Calculated properties

wurtzite ZnS (space group P63mc) by PBE+D3(BJ) => energy relative to the zinc blende structure 3.80 meV/atom
BN (space group Fmm2, #42) by LDA (remark: doubtful: it includes the strain energy of another functional's geometry) => energy relative to the zinc blende structure 63.65 meV/atom